Calculations on Ta4Ag7Al29 (P4/mmm) with r²SCAN, from the optical spectrum yield a conduction-electron plasma energy of 4.62 eV.
Calculations on Ta5N6 (P63/mcm) with r²SCAN, from the optical spectrum yield a conduction-electron plasma energy of 3.06 eV.
With r²SCAN, from the optical spectrum, we obtain for HfNb₃S₈ (hafnium niobium sulfide) (P2/m, no. 10) a conduction-electron plasma energy of 2.66 eV.
Calculations on La2IrTe (R-3m) with r²SCAN, from the optical spectrum yield a conduction-electron plasma energy of 3.57 eV.
Calculations on YGeI (P-3m1, no. 164) with r²SCAN, from the optical spectrum yield a conduction-electron plasma energy of 3.25 eV.
Calculations on KZn₂O₂ (potassium zinc oxide) (I4/mmm, no. 139) with r²SCAN, from the optical spectrum yield a conduction-electron plasma energy of 3.16 eV.
Calculations on LaHfN₂ (lanthanum hafnium nitride) (Fd-3m, no. 227) with r²SCAN, from the optical spectrum yield a conduction-electron plasma energy of 4.75 eV.
Calculations on Rb2K4O (P21/m) with r²SCAN, from the optical spectrum yield a conduction-electron plasma energy of 2.48 eV.
With r²SCAN, from the optical spectrum, we obtain for intermetallic LuMgAu₂Sn₂ (P-4m2, no. 115) a conduction-electron plasma energy of 4.24 eV.
Calculations on In₃SnO₆ (indium tin oxide) (R3, no. 146) with r²SCAN, from the optical spectrum yield a conduction-electron plasma energy of 3.44 eV.
With r²SCAN, from the optical spectrum, we obtain for Ge₄MoReN₈ (Pmma, no. 51) a conduction-electron plasma energy of 1.92 eV.
Calculations on Cu2ZnNiTe4 (I-42m) (wavelength: 633, thickness: 10) with r²SCAN+rVV10, from the optical spectrum yield a conduction-electron plasma energy of 2.38 eV.